ML SnS₂/ML Ga₂Se₃ vdW heterostructure (Ga₂Se₃ in the polar α-In₂Se₃ phase), (1×1)/(1×1) heterostructure, polar layer lattice-matched by strain, upon switching its polarization from away from to toward SnS₂ / r²SCAN+rVV10 (remark: not checked against measurements; rough, as the gap is nearly or fully closed) / ESP step change (top-side vacuum minus bottom-side vacuum): 2.295 V